Compound & Space group & Case & Method & Remark & Electron effective mass m* [m_0] \\
\hline
orthorhombic Zn$_{2}$MgTe$_{3}$ & Imm2, No. 44 & ε$_{biax}$ = +3% in the (001) plane & mBJ & - & 0.19 \\
tetragonal HfTiPb$_{2}$O$_{6}$ & P4/mmm, No. 123 & - & DFT-PBEsol & doubtful & 0.75 \\